Simulation summary

PBEsol gives a vanadium dopant on a Co site in CoSi [P213, No. 198] (remark: not checked against measurements; it's magnetic in only some functionals) a defect formation energy relative to the lowest-energy V site at the Co-rich limit where a native defect becomes spontaneous of 2.91 eV, a defect formation energy relative to the lowest-energy V site at the Si-rich limit where a native defect becomes spontaneous of 0.00 eV and a formation energy relative to the most stable V site, at the midpoint of the chemical potential range of 0.88 eV. RPBE predicts that a vanadium dopant on a Ti site in TiSi2 [Fddd, No. 70] (with a the shortest axis and c the longest) (remark: not checked against measurements) has a defect formation energy relative to the lowest-energy V site at the Ti-rich limit where a native defect becomes spontaneous of 0.00 eV, a defect formation energy relative to the lowest-energy V site at the Si-rich limit where a native defect becomes spontaneous of 0.00 eV and a formation energy relative to the most stable V site, at the midpoint of the chemical potential range of 0.00 eV.